First-principles data

r2SCAN+rVV10 with HSE06 band edges gives Pt (111)/lithium niobate-type LiTaO3 (10−10) an E_c − E_F at the interface of 2.07 eV. r2SCAN+rVV10 with HSE06 band edges predicts that the MoSSe monolayer (S side down)/Sb (0001) interface (remark: this method failed a lab check: a barrier's change between two contacts, against spectra) has an E_c − E_F at the interface of 0.166 eV and an E_F − E_v at the interface of 1.78 eV. r2SCAN+rVV10 with HSE06 band edges predicts that the Pt (100)/PbClF (001) interface (remark: this method failed a lab check: a barrier's change between two metals on one substrate) has an E_c − E_F at the interface of 1.53 eV and an E_F − E_v at the interface of 2.76 eV. r2SCAN+rVV10 with HSE06 band edges predicts that the TiC (100)/BaSnO3 (100) interface, lattice match 2 (remark: this method failed a lab check: a barrier's change between two metals on one substrate) has an E_c − E_F at the interface of -0.208 eV and an E_F − E_v at the interface of 2.79 eV. r2SCAN+rVV10 with HSE06 band edges predicts that R-3m Sb(01-15) on R-3c GaF3(0001) (remark: this method failed a lab check: a barrier's change between two metals on one substrate) has an E_c − E_F at the interface of 1.93 eV and an E_F − E_v at the interface of 5.83 eV. r2SCAN+rVV10 with HSE06 band edges predicts that Cr (110)/ZrO2 (−111) (baddeleyite type) has an E_c − E_F at the interface of 1.10 eV. r2SCAN+rVV10 with HSE06 band edges gives the MoS2 monolayer/VSe2 interface (remark: this method failed a lab check: a barrier's change between two contacts, against spectra) an E_c − E_F at the interface of 0.973 eV and an E_F − E_v at the interface of 1.10 eV. r2SCAN+rVV10 with HSE06 band edges gives Fm-3m Cu(111) on P63/mmc BN(0001) (remark: this method failed a lab check: a barrier's change between two metals on one substrate) an E_c − E_F at the interface of 2.63 eV and an E_F − E_v at the interface of 2.89 eV.